Calculated properties

MgZnAl2 (space group I4/mmm)
functional: r2SCAN meta-GGA
density of states at the Fermi level: 0.34 per eV per atom